Compound & Symmetry & Functional & Volume [Å³ per atom] \\
\hline
SrMgZnGe2 & I-4m2 & r²SCAN+SOC & 21.7 \\
V4MoPt5 & P4/mmm & MACE-MPA-0 (machine-learned potential) & 14.5 \\
K2Au2ZrTe4 & C222 & SCAN+rVV10 & 31.3 \\
TiV5Co5Ir & Cm & DFT (PBEsol) & 12.2 \\